First-principles data

[r2SCAN ΔSCF on r2SCAN+rVV10 geometries] half-monolayer (2×1) phase of O in triply coordinated sites on Mo(110), surface Mo atom (bonded to O and 10 Mo, and to O and C of the adsorbate; 1.1 Å below the adsorbate-free surface's top heavy atom) beside reacted tricarbonyl(2,3-dimethylbutadiene)ruthenium (split into C8H10O2Ru (on Mo and O) and CO (on Mo)), θ = 0.89 nm⁻² (remark: its lab check passed, but had no case like this; other products may be lower): Mo 3d5/2 core-level binding energy (CLBE, Fermi-level reference, aligned to one measured peak) = 228.24 eV, Mo 3d5/2 chemical shift referenced to the substrate's own Mo 3d5/2 line = 0.35 eV, initial-state component of the Mo 3d5/2 binding energy shift with respect to the substrate line = 0.48 eV, final-state term of ΔE_B(Mo 3d5/2) relative to the substrate peak = -0.13 eV